| compound | space group | system | theory | remark | result |
|---|---|---|---|---|---|
| monoclinic HfO2 | P21/c | W on Hf's site next to Y on Hf's site, charge +1, atom: O with 1 W at 1.86 Å, 1 Hf at 2.20 Å and 1 Y at 2.37 Å, 1.9 Å from the defect | r²SCAN | - | O Bader charge q (ground state) -1.15 e; shift in the QTAIM atomic charge of O from its value in the defect-free crystal 0.14 e |
| α-cristobalite SiO2(101) with a single-silanol density of 4.9 nm⁻² | - | reaction O-SiH2(NEt2)* + H2O2 → O-SiH2(OOH)* + HNEt2 (co-reactant's ligand exchange; following O-H* + SiH2(NEt2)2 → O-SiH2(NEt2)* + HNEt2; the grafted Si is bonded to one O of the surface), 1.63 nm² cell | transition-state theory on RPBE//r2SCAN+rVV10 | r2SCAN+rVV10 missed its lab check on barriers; other bonds change too | log10 of the number of barrier crossings per second per free site from the gas at 1 Torr and 100 °C -5.6; log10 of the number of barrier crossings per second per free site from the gas at 1 Torr and 200 °C -4.1; log10 of the number of barrier crossings per second per free site from the gas at 1 Torr and 300 °C -3.1; log10 of the number of barrier crossings per second per free site from the gas at 1 Torr and 400 °C -2.4; base-10 log of the elementary-step rate constant, in s⁻¹, from the adsorbed initial state at 100 °C 2.6; base-10 log of the elementary-step rate constant, in s⁻¹, from the adsorbed initial state at 200 °C 4.7 |
| clean Rh(111) surface after uptake of 8.0 I atoms/nm² | - | reaction HI(g) → I(surface) + 1/2 H2(g), 0.75 nm² cell | r2SCAN+rVV10 | this method missed its lab check; r2SCAN+rVV10's magnetism here may be an artefact | mean differential reaction energy over the range from zero to this coverage -1.59 eV |